{"compound": "Cu6ZnIn", "space_group": "No. 25", "method": "r²SCAN", "average volume per atom [Å3/atom]": 12.9}
{"compound": "TmCuMo2O8", "space_group": "No. 13", "method": "HSE06", "average volume per atom [Å3/atom]": 12.1}